Computed values

Calculations on C₁₀H₄AgN₂S₈ (Pnnm, No. 58) with r2SCAN+rVV10 yield an imaginary part of the dielectric constant due to interband transitions at 3 eV of 1.6 and an imaginary part of the dielectric constant due to interband transitions at 5 eV of 1.6. Calculations on VRu2Zn (Cmcm) with r²SCAN yield an imaginary part of the dielectric constant due to interband transitions at 3 eV of 25 and an imaginary part of the dielectric constant due to interband transitions at 5 eV of 7.8. With r²SCAN, we obtain for HfZnGe₂ (P4/nmm, No. 129) an imaginary part of the dielectric constant due to interband transitions at 3 eV of 21 and an imaginary part of the dielectric constant due to interband transitions at 5 eV of 14. Calculations on Ta₆NiRh (Pm3̄, No. 200) with r²SCAN yield an imaginary part of the dielectric constant due to interband transitions at 3 eV of 17 and an imaginary part of the dielectric constant due to interband transitions at 5 eV of 9.3. With r²SCAN, we obtain for ZrAg₅ (C2/m, No. 12) an imaginary part of the dielectric constant due to interband transitions at 3 eV of 9.3 and an imaginary part of the dielectric constant due to interband transitions at 5 eV of 5.4. With r²SCAN, we obtain for Hf₃Zr₃CuSb₂ (P6̄2m, No. 189) an imaginary part of the dielectric constant due to interband transitions at 3 eV of 14 and an imaginary part of the dielectric constant due to interband transitions at 5 eV of 9.2. With r2SCAN+rVV10, we obtain for BaPt₂BiSb (P2₁/m, No. 11) an imaginary part of the dielectric constant due to interband transitions at 3 eV of 9.7 and an imaginary part of the dielectric constant due to interband transitions at 5 eV of 8.2. With r²SCAN, we obtain for Ba2MgRh4Sn3 (P-4m2) an imaginary part of the dielectric constant due to interband transitions at 0.5 eV of 60, an imaginary part of the dielectric constant due to interband transitions at 0.75 eV of 49, an imaginary part of the dielectric constant due to interband transitions at 1 eV of 31, an imaginary part of the dielectric constant due to interband transitions at 1.25 eV of 23, an imaginary part of the dielectric constant due to interband transitions at 1.5 eV of 18 and an imaginary part of the dielectric constant due to interband transitions at 2 eV of 15.